Computed values

## a-SiO2 with 4.1 OH/nm², etch step (*O)3SiF + HF(g) → (*O)2SiF2 + *OH (HF breaking the Si-O back bond), site with one Si atom initially bonded to one F (1.58 Å) and three O (1.60, 1.61, 1.63 Å), 1.45 nm² surface cell
ωB97M-V//r²SCAN+rVV10 with a CCSD(T) cluster correction results
remark: r2SCAN+rVV10 missed its lab check on barriers; one patch of a glass that a learned potential made; one site of one small amorphous model; the reference surface relaxed to a lower form; the surface is metastable, as it has a lower form
energy barrier from the adsorbed state: 1.50 eV

## β-Si3N4(0001) bearing 6.0 NH2 groups and 6.0 NH groups per nm², reaction N-WCl4* + NH3 + NH3 → N-WCl3(NH2)* + NH3·HCl (co-reactant's ligand exchange; following N-H* + WCl5 → N-WCl4* + HCl; the grafted W is bonded to one N of the surface; one surface proton has also moved), in-plane supercell area 1.50 nm²
ωB97M-V//r²SCAN+rVV10 results
remark: r2SCAN+rVV10 missed its lab check on barriers
energy barrier measured from the adsorbed state: 1.21 eV
apparent activation energy (TS relative to the separated reactants): -0.16 eV
ΔE‡_rev (referenced to an intermediate): 0.59 eV